Calculated properties

According to DFT-PBEsol, cubic Laves phase LuAl2 (space group Fd-3m) has a DOS within ~0.2 eV of EF of 0.586 states/eV per atom.